Calculated properties

Crystal  Space group  Method  Remark  Maximum zone-center phonon frequency (no LO-TO splitting) [cm⁻¹]
Ni$_2$PAsS$_2$  P2$_1$, No. 4  DFT (PBE)  without LO-TO splitting  386
Y2ScInN4  Cm  MACE-MPA-0 (machine-learned potential)  without LO-TO splitting  564
In5P4Sb  I-4m2  DFT (PBEsol)  without LO-TO splitting  313
cadmium mercury zinc sulfide (CdHgZn$_3$S$_5$)  R3m, No. 160  PET-OMat-S (machine-learned potential)  without LO-TO splitting  321
ordered InP$_{0.2}$As$_{0.8}$  I-4m2, No. 119  DFT (PBEsol)  without LO-TO splitting  299
ordered Si$_{1.5}$Ge$_{0.5}$C  I-4m2, No. 119  MACE-MPA-0 (machine-learned potential)  doubtful: it relaxed to a cell whose proportions differ from the given one's by over 8%; without LO-TO splitting  685
Sc2AlN3  Cmc21  DFT (PBEsol)  without LO-TO splitting  711
RbPb2AsBr2  P-6m2  MACE-MPA-0 (machine-learned potential)  without LO-TO splitting  150